Simulation summary

formula; case; theory; remark; ¹¹⁵In quadrupole coupling C_Q (eQV_zz/h) [MHz]
reduced-density amorphous InGaZnO4 (ρ = 5.24 g cm⁻³); In atom (bonded to 5 O at 2.08 to 2.23 Å), defect-free, melt-quenched sample 5; LAK on r²SCAN geometries; "such values missed their lab check, which had only other elements; a learned potential made the glass"; 155